{"compound": "underdense amorphous InGaZnO₄ of density 5.24 g/cm³", "system": "O atom (bonded to 2 In and 2 Ga at 1.90 to 2.21 Å), quenched, defect-free, sample ID 1", "method": "r2SCAN", "remark": "such values missed their lab check; a learned potential made the glass", "quadrupole coupling C_Q of ¹⁷O [MHz]": -2.19, "field-gradient asymmetry η": 0.89}
{"compound": "amorphous HfO₂ with 6.7 OH per 100 Å² of surface", "system": "reaction O-H* + Hf(NMe2)4 → O-Hf(NMe2)3* + HNMe2 (Hf(NMe2)4 = tetrakis(dimethylamido)hafnium) at a full inhibitor layer of ethanol (bound by EtOH + OH* → C2H5O* + H2O; 5.9 per nm²), less one molecule per cell,, 1.19 nm² supercell", "method": "ωB97M-V//r2SCAN+rVV10", "remark": "not checked against measurements; an unconfirmed saddle; one patch of a glass that a learned potential made", "transition-state energy (relative to the separated reactants) [eV]": -0.20, "activation barrier (from the adsorbed state) [eV]": 0.77, "shift of the transition-state energy by the inhibitor (inhibited less uninhibited surface, each at its best site) [eV]": 1.93}
{"compound": "SnS-type monolayer SnS", "system": "in a form with the polar displacement turned along the zigzag axis, on the polar form's lattice", "method": "r2SCAN", "remark": "not checked against measurements", "energy relative to the polar form [meV per 4-atom cell]": 215.86}
{"compound": "amorphous mixed oxide of indium, gallium and zinc in the atomic proportions 1:3:6", "system": "O atom (bonded to 2 Ga and 2 Zn at 1.83 to 2.21 Å), quenched, defect-free, sample ID 2", "method": "r2SCAN", "remark": "such values missed their lab check; a learned potential made the glass", "quadrupole coupling C_Q of ¹⁷O [MHz]": -3.05, "field-gradient asymmetry η": 0.71}
{"compound": "Co substituting for Al at the (101)[010] symmetric tilt grain boundary in θ-CuAl₂", "system": "solute coverage of 1.08 nm⁻²", "method": "LDA + Landauer transport", "remark": "the same calculation in r2SCAN missed its lab check on pure metals' clean boundaries; a lower structure of the clean boundary exists; what a magnetic solute adds depends strongly on the functional; the functionals differ on the solute's moment; may not be converged; its magnetic state is unsure", "specific resistance added to the clean boundary's [fΩ m²]": 0.043, "specific resistance [fΩ m²]": 0.670, "mean electron reflection probability [%]": 40.7, "Landauer conductance per area [×10¹⁵ S/m²]": 0.6082}
{"compound": "gas-phase dissociative ionization e⁻ + Si(CH2tBu)F3 → SiF3⁺ + CH2tBu + 2 e⁻", "method": "PBE0-D3(BJ)//ωB97X-D3(BJ)", "remark": "not checked against measurements", "thermochemical threshold energy at 0 K [eV]": 13.31}
{"compound": "monoclinic ordered Hf₀.₅Zr₀.₅O₂", "space_group": "Pc, monoclinic", "system": "La substituting for Hf, polar orthorhombic phase, Hf and Zr in alternate (001) planes, charge +2, spin 3/2, about C1 symmetry, nucleus: Hf with 7 O at 2.01 to 2.20 Å, 2.19 Å from the atom with the most spin", "method": "HSE06", "remark": "a lower, rearranged state exists; the defect's images may have set the spin's place; the isotropic part lacks core polarization", "isotropic ¹⁷⁷Hf hyperfine coupling a [MHz]": -10.6, "axial ¹⁷⁷Hf hyperfine coupling b (A∥ = a + 2b) [MHz]": -0.25}
{"compound": "oxygen vacancy (V_O) close to the interface between amorphous Al₂O₃ and amorphous In₃GaZn₂O₈", "system": "6.6 Å into the amorphous In3GaZn2O8 from interface 2, total charge +1, reaction: H in the O vacancy → the vacancy + H on a nearby anion", "method": "HISS + transition-state theory with a kT/h prefactor", "remark": "one path at one site in one model; not checked against measurements", "log10 of the zero-point-corrected forward rate per second (at 125 °C)": -1.4, "log10 of the zero-point-corrected forward rate per second (at 400 °C)": 4.7}
{"compound": "one H2 molecule on free-standing monolayer h-BN with a four-atom hole (one N and its three neighbours) whose 6 rim atoms each carry one H", "system": "at the physisorption minimum", "method": "HSE06-D3(BJ) on r2SCAN+rVV10 geometries", "theoretical gap between the filled and empty levels at Γ (in a periodic sheet of 74 atoms) [eV]": 5.60}
{"compound": "MoO2Cl adsorbed on Si-terminated hexagonal MoSi2(10-11)", "method": "detailed balance with unit sticking on rev-vdW-DF2", "remark": "this method missed its lab check on binding energies", "log10 of the desorption rate constant in s⁻¹ (200 °C)": -30.9, "log10 of the desorption rate constant in s⁻¹ (300 °C)": -22.2, "log10 of the desorption rate constant in s⁻¹ (400 °C)": -16.1}
{"compound": "tetragonal (P42/nmc) ZrO2 with Gd on 12.5% of the cation sites and compensating vacancies on 3.12% of the O sites", "system": "clamped to the polar phase's (001) plane at -2% biaxial strain, in its own lowest orientation, one quasi-random Zr28Gd4O62 cell", "method": "r2SCAN+rVV10", "remark": "not checked against measurements", "shortest edge of the pseudocubic cell [Å]": 5.008, "middle edge of the pseudocubic cell [Å]": 5.187, "longest edge of the pseudocubic cell [Å]": 5.198}
{"compound": "WO₂⁺ formation from gas-phase WO₂Br (e⁻ + WO₂Br → WO₂⁺ + Br + 2e⁻)", "method": "PBE0-D3(BJ)//ωB97X-D3(BJ)", "remark": "not checked against measurements", "thermochemical threshold energy at 0 K [eV]": 12.98}